First-principles data

formula; space group; case; theory; remark; result
ordered Ge2.5Si2.5C; P1; -; r²SCAN; -; average DOS within approximately ±0.4 eV of the Fermi level 0.109 states/eV per atom
Hf5IrGa2; Fmmm; neutral Ga vacancy, 32-atom cell, from the pure elements; SOGGA; doubtful: it includes the strain energy of another functional's geometry; defect formation energy 2.51 eV